DFT results

silicon, Au on a lattice site (Au$_\text{Si}$), spin magnetic moments of 2 and 1 μB in charge states +1 and 0, respectively by HISS (remark: the spin is unsure; this method missed its lab check) → E(0/+1) - E$_{VBM}$ 0.39 eV, E$_{CBM}$ - E(0/+1) 1.03 eV; vs measured: Si (Fd-3m): defect level above the valence band = 0.35 eV (for Au, deep donor), defect level below the conduction band = 0.76 eV (for Au, donor)
monoclinic Al$_7$BN$_8$ in #8, Mo on the Al site (Mo$_\text{Al}$), atomically ordered alloy, substitution at the 4b Wyckoff site, 4 neighbouring N atoms, average site–N distance 1.90 Å by DD-RSH-CAM (remark: less sure for a partly filled d or f shell) → E(+2/+3) - E$_{VBM}$ 1.98 eV, E$_{CBM}$ - E(+2/+3) 3.93 eV, E(+1/+2) - E$_{VBM}$ 2.62 eV, E$_{CBM}$ - E(+1/+2) 3.29 eV, E(0/+1) - E$_{VBM}$ 3.88 eV, E$_{CBM}$ - E(0/+1) 2.03 eV
4H-silicon carbide in #186, Ag on the Si site (Ag$_\text{Si}$), at a hexagonal (h) Si lattice site, total spin moment 3 μB in the 0 charge state and 2 μB in the -1 charge state by HISS (remark: the spin is unsure; this method missed its lab check) → E(-1/0) - E$_{VBM}$ 1.79 eV, E$_{CBM}$ - E(-1/0) 1.89 eV
tetragonal GeSi$_3$ in #115, interstitial W (W$_\text{i}$), ordered alloy by hybrid DFT (HSE06) (remark: a lower state may be missing; spin-orbit coupling matters here, and is left out; less sure for a partly filled d or f shell; this method missed its lab check) → E(0/+1) - E$_{VBM}$ 0.34 eV, E$_{CBM}$ - E(0/+1) 0.58 eV